{"formula": "tetragonal Mn2CaBaO6", "sg": "P4/mmm, No. 123", "xc": "PBE", "remark": "not the ground state", "E_form [eV per atom]": -2.17}